DFT results

1. isolated Y⁰–Sb⁰ atom pair, lowest-energy electronic solution found, head-on encounter, energy as ECM: scalar-relativistic r2SCAN (remark: not checked against measurements) r_min at 1 eV 2.104 angstrom, r_min at 3 eV 2.011 angstrom, r_min at 10 eV 1.810 angstrom, r_min at 30 eV 1.544 angstrom, r_min at 100 eV 1.229 angstrom, r_min at 300 eV 0.949 angstrom
2. an isolated pair of neutral Au and Tl atoms, lowest electronic state found, head-on collision, by centre-of-mass energy: scalar-relativistic Hartree-Fock (remark: not checked against measurements; lacks spin-orbit coupling, which matters here) r_min at 1 eV 2.189 angstrom, r_min at 3 eV 2.063 angstrom, r_min at 10 eV 1.852 angstrom, r_min at 30 eV 1.612 angstrom, r_min at 100 eV 1.326 angstrom
3. an isolated pair of neutral Pt atoms, lowest electronic state found, head-on collision, by centre-of-mass energy: scalar-relativistic LDA (remark: not checked against measurements) r_min at 300 eV 1.016 angstrom, r_min at 1000 eV 0.781 angstrom, r_min at 3000 eV 0.591 angstrom
4. isolated Cs⁰–Pt⁰ atom pair, lowest-energy electronic solution found, head-on encounter, energy as ECM: scalar-relativistic r2SCAN (remark: not checked against measurements) r_min at 300 eV 1.029 angstrom, r_min at 1000 eV 0.774 angstrom, r_min at 3000 eV 0.570 angstrom
5. isolated V⁰–Ba⁰ atom pair, lowest-energy electronic solution found, head-on encounter, energy as ECM: scalar-relativistic MP2 (remark: not checked against measurements; less sure, as one determinant describes the pair poorly) r_min at 1 eV 2.119 angstrom, r_min at 3 eV 1.887 angstrom, r_min at 10 eV 1.659 angstrom, r_min at 30 eV 1.409 angstrom, r_min at 300 eV 0.868 angstrom
6. an isolated pair of neutral B and Xe atoms, lowest electronic state found, head-on collision, by centre-of-mass energy: scalar-relativistic r2SCAN (remark: not checked against measurements) r_min at 1 eV 2.108 angstrom, r_min at 3 eV 1.814 angstrom, r_min at 10 eV 1.485 angstrom, r_min at 30 eV 1.209 angstrom, r_min at 100 eV 0.895 angstrom, r_min at 300 eV 0.638 angstrom
7. isolated He⁰–Ge⁰ atom pair, lowest-energy electronic solution found, head-on encounter, energy as ECM: scalar-relativistic ωB97M-V (remark: not checked against measurements) r_min at 1000 eV 0.2293 angstrom, r_min at 3000 eV 0.130 angstrom
8. an isolated pair of neutral Ag and Pt atoms, lowest electronic state found, head-on collision, by centre-of-mass energy: scalar-relativistic ωB97M-V (remark: not checked against measurements; lacks spin-orbit coupling, which matters here) r_min at 1 eV 2.006 angstrom, r_min at 3 eV 1.908 angstrom, r_min at 10 eV 1.725 angstrom, r_min at 30 eV 1.504 angstrom, r_min at 100 eV 1.233 angstrom
9. an isolated pair of neutral P and Sr atoms, lowest electronic state found, head-on collision, by centre-of-mass energy: scalar-relativistic Hartree-Fock (remark: not checked against measurements) r_min at 1000 eV 0.524 angstrom, r_min at 3000 eV 0.3463 angstrom
10. an isolated pair of neutral In and Hg atoms, lowest electronic state found, head-on collision, by centre-of-mass energy: scalar-relativistic LDA (remark: not checked against measurements) r_min at 1 eV 2.198 angstrom, r_min at 3 eV 2.037 angstrom, r_min at 10 eV 1.801 angstrom, r_min at 30 eV 1.557 angstrom, r_min at 100 eV 1.278 angstrom, r_min at 300 eV 1.019 angstrom
11. isolated Ar⁰–Ge⁰ atom pair, lowest-energy electronic solution found, head-on encounter, energy as ECM: scalar-relativistic LDA (remark: not checked against measurements) r_min at 1 eV 2.044 angstrom, r_min at 3 eV 1.827 angstrom, r_min at 10 eV 1.551 angstrom, r_min at 30 eV 1.289 angstrom, r_min at 100 eV 0.994 angstrom, r_min at 300 eV 0.733 angstrom
12. isolated Te⁰–Ba⁰ atom pair, lowest-energy electronic solution found, head-on encounter, energy as ECM: scalar-relativistic r2SCAN (remark: not checked against measurements) r_min at 1000 eV 0.749 angstrom, r_min at 3000 eV 0.537 angstrom
13. an isolated pair of neutral K and Ta atoms, lowest electronic state found, head-on collision, by centre-of-mass energy: scalar-relativistic Hartree-Fock (remark: not checked against measurements; lacks spin-orbit coupling, which matters here) r_min at 1 eV 2.619 angstrom, r_min at 3 eV 2.160 angstrom, r_min at 10 eV 1.748 angstrom, r_min at 30 eV 1.428 angstrom, r_min at 100 eV 1.103 angstrom
14. isolated K⁰–Tl⁰ atom pair, lowest-energy electronic solution found, head-on encounter, energy as ECM: scalar-relativistic Hartree-Fock (remark: not checked against measurements; lacks spin-orbit coupling, which matters here) r_min at 1 eV 2.624 angstrom, r_min at 3 eV 2.248 angstrom, r_min at 10 eV 1.848 angstrom, r_min at 30 eV 1.502 angstrom, r_min at 100 eV 1.157 angstrom
15. isolated Se⁰–Te⁰ atom pair, lowest-energy electronic solution found, head-on encounter, energy as ECM: scalar-relativistic MP2 (remark: not checked against measurements) r_min at 1 eV 1.879 angstrom, r_min at 3 eV 1.813 angstrom, r_min at 10 eV 1.663 angstrom, r_min at 30 eV 1.454 angstrom, r_min at 100 eV 1.170 angstrom, r_min at 300 eV 0.918 angstrom
16. isolated Cr⁰–Ba⁰ atom pair, lowest-energy electronic solution found, head-on encounter, energy as ECM: scalar-relativistic PBE0 (remark: not checked against measurements) r_min at 1000 eV 0.617 angstrom, r_min at 3000 eV 0.4418 angstrom
17. isolated Ne⁰–Cu⁰ atom pair, lowest-energy electronic solution found, head-on encounter, energy as ECM: scalar-relativistic ωB97M-V (remark: not checked against measurements) r_min at 1 eV 1.819 angstrom, r_min at 3 eV 1.546 angstrom, r_min at 10 eV 1.291 angstrom, r_min at 30 eV 1.073 angstrom, r_min at 100 eV 0.834 angstrom, r_min at 300 eV 0.609 angstrom
18. isolated Zn⁰–Se⁰ atom pair, lowest-energy electronic solution found, head-on encounter, energy as ECM: scalar-relativistic LDA (remark: not checked against measurements) r_min at 1000 eV 0.580 angstrom, r_min at 3000 eV 0.4041 angstrom
19. isolated Se⁰–Rh⁰ atom pair, lowest-energy electronic solution found, head-on encounter, energy as ECM: scalar-relativistic LDA (remark: not checked against measurements) r_min at 1 eV 1.664 angstrom, r_min at 3 eV 1.615 angstrom, r_min at 10 eV 1.499 angstrom, r_min at 30 eV 1.332 angstrom, r_min at 100 eV 1.103 angstrom, r_min at 300 eV 0.879 angstrom
20. an isolated pair of neutral Ne and Cs atoms, lowest electronic state found, head-on collision, by centre-of-mass energy: scalar-relativistic LDA (remark: not checked against measurements) r_min at 1 eV 2.204 angstrom, r_min at 3 eV 1.934 angstrom, r_min at 10 eV 1.605 angstrom, r_min at 30 eV 1.284 angstrom, r_min at 100 eV 0.983 angstrom, r_min at 300 eV 0.751 angstrom
21. isolated Si⁰–Hg⁰ atom pair, lowest-energy electronic solution found, head-on encounter, energy as ECM: scalar-relativistic ωB97M-V (remark: not checked against measurements) r_min at 1000 eV 0.582 angstrom, r_min at 3000 eV 0.4067 angstrom
22. isolated Y⁰–Sn⁰ atom pair, lowest-energy electronic solution found, head-on encounter, energy as ECM: scalar-relativistic LDA (remark: not checked against measurements) r_min at 1 eV 2.061 angstrom, r_min at 3 eV 1.957 angstrom, r_min at 10 eV 1.756 angstrom, r_min at 30 eV 1.510 angstrom, r_min at 100 eV 1.206 angstrom, r_min at 300 eV 0.939 angstrom
23. an isolated pair of neutral Sn and Pb atoms, lowest electronic state found, head-on collision, by centre-of-mass energy: scalar-relativistic MP2 (remark: not checked against measurements) r_min at 300 eV 1.039 angstrom
24. isolated Si⁰–Mn⁰ atom pair, lowest-energy electronic solution found, head-on encounter, energy as ECM: scalar-relativistic r2SCAN (remark: not checked against measurements) r_min at 1000 eV 0.4463 angstrom, r_min at 3000 eV 0.2945 angstrom